First-principles data

| Crystal | System | Functional | Remark | Result |
|---|---|---|---|---|
| Mo(110) (clean surface) | Cl atom (in Cl2W; bonded to W, and to 3 Mo of the surface) of reacted WCl6 (split into Cl2W (on Mo) and 4 × Cl (on Mo)), 0.89 nm⁻² coverage | r²SCAN on r²SCAN+rVV10 geometries | other products may be lower | Bader atomic charge q(Cl) in the electronic ground state -0.65 e; Bader atomic charge q(Cl) in the core-hole final state, hole charge counted -0.15 e; adsorbate Bader electron gain in the core-hole state (overstates charge transfer) 0.70 |
| chlorinated α-Al2O3(0001), with 5.1 terminal Cl and 5.1 bridging OH per nm² | surface Cl atom (bonded to Hf of the adsorbate; accepting an H bond from O; level with the adsorbate-free surface's top heavy atom) beside the adsorbed product of the step O-H* + Hf(NEtMe)4 → O-Hf(NEtMe)3* + HNEtMe, 0.73 nm⁻² coverage | r²SCAN on r²SCAN+rVV10 geometries | the product may have lower forms | Bader atomic charge q(Cl) in the electronic ground state -0.67 e; Bader atomic charge q(Cl) in the core-hole final state, hole charge counted 0.01 e |
| (101)-oriented α-cristobalite SiO2 with a single-silanol surface concentration of 4.9 × 10¹⁴ cm⁻² | Cl atom (in ClHO2V; bonded to V) of the adsorbed product of the step O-VOCl2* + H2O → O-VOCl(OH)* + HCl (earlier: VOCl3 binds at O-H and loses Cl as HCl), 0.61 nm⁻² coverage | r²SCAN on r²SCAN+rVV10 geometries | the product may have lower forms | Bader atomic charge q(Cl) in the electronic ground state -0.49 e; Bader atomic charge q(Cl) in the core-hole final state, hole charge counted 0.14 e; adsorbate Bader electron gain in the core-hole state (overstates charge transfer) 0.19 |
| bare monoclinic HfO2(-111) | Cl atom (bonded to 2 Hf of the surface) of the adsorbed product of the step ZrCl4 → ZrCl3* + Cl*, coverage 0.76 per nm² | r²SCAN on r²SCAN+rVV10 geometries | the product may have lower forms | Bader atomic charge q(Cl) in the electronic ground state -0.70 e; Bader atomic charge q(Cl) in the core-hole final state, hole charge counted 0.03 e; adsorbate Bader electron gain in the core-hole state (overstates charge transfer) 0.22 |
| Cu(100) (clean surface) | Cl atom (in ClH2Si; bonded to Si, and to Cu of the surface) of reacted SiH2Cl2 (split into ClH2Si (on Cu) and Cl (on Cu)), 0.99 nm⁻² coverage | r²SCAN on r²SCAN+rVV10 geometries | other products may be lower | Bader atomic charge q(Cl) in the electronic ground state -0.73 e; Bader atomic charge q(Cl) in the core-hole final state, hole charge counted -0.10 e; adsorbate Bader electron gain in the core-hole state (overstates charge transfer) 0.64 |
| hydroxylated monoclinic ZrO2 (-111) facet with 4.5 μ-OH groups per nm² | Cl atom (in Cl2Hf; bonded to Hf) of the adsorbed product of the step O-H* + O-HfCl3* → (O)2HfCl2* + HCl (earlier: HfCl4 binds at O-H and loses Cl as HCl), 0.75 nm⁻² coverage | r²SCAN on r²SCAN+rVV10 geometries | the product may have lower forms | Bader atomic charge q(Cl) in the electronic ground state -0.67 e; Bader atomic charge q(Cl) in the core-hole final state, hole charge counted 0.09 e; adsorbate Bader electron gain in the core-hole state (overstates charge transfer) 0.24 |
| hydroxylated (0001) surface of hexagonal La2O3 with 10.0 OH groups per nm² | Cl atom (in AlClHO; bonded to Al; accepting an H bond from O) of the adsorbed product of the step O-AlCl2* + H2O → O-AlCl(OH)* + HCl (earlier: AlCl3 monomer binds at O-H and loses Cl as HCl), 0.83 nm⁻² coverage | r²SCAN on r²SCAN+rVV10 geometries | one of several forms of this termination; the surface is metastable, as it has a lower form; the product may have lower forms | Bader atomic charge q(Cl) in the electronic ground state -0.85 e |
| bare (010) face of beta-Ga2O3 | Cl atom (in Cl4Ta; bonded to Ta, and to Ga of the surface; Cl-Ta 2.40 Å, Cl-surface Ga 2.36 Å; one of 2 alike) of reacted TaCl5 (split into Cl4Ta (on Ga and O) and Cl (on Ga)), 0.73 nm⁻² coverage | r²SCAN on r²SCAN+rVV10 geometries | the surface is metastable, as it has a lower form; other products may be lower | Bader atomic charge q(Cl) in the electronic ground state -0.55 e; Bader atomic charge q(Cl) in the core-hole final state, hole charge counted 0.07 e; adsorbate Bader electron gain in the core-hole state (overstates charge transfer) 0.28 |
| clean C54-TiSi2(001) | Cl atom (bonded to Mo, and to Ti of the surface; one of 3 alike) of intact adsorbed MoOCl4, 0.64 nm⁻² coverage | r²SCAN on r²SCAN+rVV10 geometries | the thin slab distorts; the surface is metastable, as it has a lower form; partly dissociated, with a bond stretched by over 18%; at best metastable, as a reacted form is lower | Bader atomic charge q(Cl) in the electronic ground state -0.62 e; Bader atomic charge q(Cl) in the core-hole final state, hole charge counted -0.04 e; adsorbate Bader electron gain in the core-hole state (overstates charge transfer) 0.57; CLS_max − CLS_min for Cl 2p3/2 over like atoms (initial state) 0.20 eV |
| bare bixbyite Y2O3(111) | Cl atom (bonded to Mo, and to Y of the surface; Cl-Mo 2.42 Å, Cl-surface Y 3.08 Å) of intact adsorbed MoO2Cl2, coverage 0.52 per nm² | r²SCAN on r²SCAN+rVV10 geometries | partly dissociated, with a bond stretched by over 18%; at best metastable, as a reacted form is lower | Bader atomic charge q(Cl) in the electronic ground state -0.64 e; Bader atomic charge q(Cl) in the core-hole final state, hole charge counted 0.04 e; adsorbate Bader electron gain in the core-hole state (overstates charge transfer) 0.24 |
| excess chlorine atom in a-W2N | in one cell, at the most stable site, with nearby atoms W 2.54, W 2.56, W 2.63, N 2.79, N 2.82, W 3.00, W 3.13, W 3.17 Å away | r²SCAN | a most stable site has a host atom moved to another place, and a lower one may have been missed; a learned potential made the glass | partial charge on chlorine from Bader analysis -0.66 e; approximate partial volume of Cl 14.6 Å³; largest displacement of any host atom (here N) 2.91 angstrom |
| excess chlorine atom in a-Ta50Si20N30 | in one cell, at the most stable site, with nearby atoms Ta 2.48, Ta 2.48, Ta 2.55, N 2.75, N 2.78, N 2.81, Ta 2.89, Ta 3.04 Å away | r²SCAN | a most stable site has a host atom moved to another place, and a lower one may have been missed; a learned potential made the glass | partial charge on chlorine from Bader analysis -0.74 e; approximate partial volume of Cl 9.8 Å³; largest displacement of any host atom (here N) 4.28 angstrom |
| 4H-silicon carbide | B_C–Cl_C, 4H polytype, charge 0, on the C site with 4 Si at 1.88 to 1.90 Å and the C site with 4 Si at 1.89 Å, atom: Cl with 4 Si at 2.22 to 2.60 Å, part of the defect | r²SCAN | - | ground-state q_Bader(Cl) -0.91 e |
| hydroxylated wurtzite ZnO(10-10) with 3.0 terminal OH, 3.0 bridging OH and 3.0 H2O per nm² | Cl atom (in Cl3Zr; bonded to Zr; accepting an H bond from O; one of 3 alike) of the adsorbed product of the step O-H* + ZrCl4 → O-ZrCl3* + HCl, 0.75 nm⁻² coverage | r²SCAN on r²SCAN+rVV10 geometries | the product may have lower forms | Bader atomic charge q(Cl) in the electronic ground state -0.70 e; Bader atomic charge q(Cl) in the core-hole final state, hole charge counted 0.02 e; adsorbate Bader electron gain in the core-hole state (overstates charge transfer) 0.22; CLS_max − CLS_min for Cl 2p3/2 over like atoms (initial state) 0.37 eV |
| bare Ta(110) | Cl atom (in AlCl2; bonded to Al, and to Ta of the surface) of the adsorbed product of the step AlCl3 → AlCl2* + Cl*, coverage 0.81 per nm² | r²SCAN on r²SCAN+rVV10 geometries | the product may have lower forms | Bader atomic charge q(Cl) in the electronic ground state -0.77 e; Bader atomic charge q(Cl) in the core-hole final state, hole charge counted -0.14 e; adsorbate Bader electron gain in the core-hole state (overstates charge transfer) 0.60 |
| clean NiSi(010) (Pnma setting, b the shortest axis) | Cl atom (bonded to Si of the surface) of reacted WCl5 (split into Cl4W (on Ni and Si) and Cl (on Si)), 0.89 nm⁻² coverage | r²SCAN on r²SCAN+rVV10 geometries | the thin slab distorts; the surface is metastable, as it has a lower form; other products may be lower | Bader atomic charge q(Cl) in the electronic ground state -0.76 e; Bader atomic charge q(Cl) in the core-hole final state, hole charge counted -0.08 e; adsorbate Bader electron gain in the core-hole state (overstates charge transfer) 0.46 |